## low-density amorphous InGaZnO4 (5.24 g/cm³), O atom (bonded to 1 In and 2 Ga; 3.36 Å from the defect) at an O vacancy holding one H (charge -1; as H on metal; the missing O was bonded to 2 In, 1 Ga and 1 Zn; nearest metals Zn at 1.8 Å, Ga at 1.9 Å, In at 2.0 Å, In at 2.6 Å and In at 3.8 Å)
DFT (r2SCAN) results
remark: not checked against measurements; a learned potential made the glass; it may ionize in a larger cell; metals trap two of the electrons, and in HSE06 such forms are almost never as stable as charge +1; without the cell's charged background, about 0.2 eV higher per unit of positive charge; with the core hole its sign may differ
initial-state O 1s binding energy relative to the average for oxygen in the defect-free film: 0.23 eV
initial-state O 1s core-level binding energy shift relative to the same atom in the defect-free structure: -0.11 eV